First-principles data

According to r²SCAN on r²SCAN+rVV10 geometries, a C atom (in C7H19HfN2O; bonded to 3 H and C; one of 2 alike) of the adsorbed product of the step O-Hf(NEtMe)3* + MeOH → O-Hf(NEtMe)2(OMe)* + HNEtMe (earlier: Hf(NEtMe)4 binds at O-H and loses NEtMe as HNEtMe) on (101) face of alpha-cristobalite SiO2 carrying 4.9 hydroxyls per square nanometre as single silanols (coverage 0.61 per nm²) (remark: the product may have lower forms) has a Bader charge of C (ground state) of 0.12 e, a Bader charge of C (with the core hole, counting its charge) of -1.07 e, an adsorbate's gain of Bader electrons with the core hole (which overstates the charge transfer) of 0.05 and a range of the initial-state C 1s shifts over the like atoms (highest less lowest) of 0.25 eV. At the r²SCAN on r²SCAN+rVV10 geometries level, a C atom (in C10H9Ru; bonded to H, 2 C and Ru; one of 8 alike) of the adsorbed product of the step RuCp2 → C10H9Ru* + H* (RuCp2 dissociates at a C-H bond of a ring) on Ru(0001), with a quarter layer of O in hcp hollows (2×2) (coverage 0.99 per nm²) (remark: the product may have lower forms; the hole is probably overscreened in this small cell; a charge-transfer final state, so the main line may lie higher) shows a Bader charge of C (with the core hole, counting its charge) of -1.22 e and an adsorbate's gain of Bader electrons with the core hole (which overstates the charge transfer) of 0.57. According to r²SCAN on r²SCAN+rVV10 geometries, a C atom (in CH3; bonded to 3 H, and to O of the surface) of reacted CH2 (turned into CH3 (with H from the slab, on O)) on surface-hydroxylated (0001) α-Al2O3 (areal density of bridging OH = 15.3 nm⁻²) (coverage 0.73 per nm²) (remark: other products may be lower) has a Bader charge of C (ground state) of 0.54 e, a Bader charge of C (with the core hole, counting its charge) of -0.57 e and an adsorbate's gain of Bader electrons with the core hole (which overstates the charge transfer) of 0.63.